DFT results

gas-phase insertion reaction of GeH₂ with SiCl(CH₃)₃ giving CH₃GeH₂SiCl(CH₃)CH₃ / ωB97X-D3(BJ) / Hirshfeld charge at the Si center of the product 0.29 e / Hirshfeld charge at the Ge center of the product 0.20 e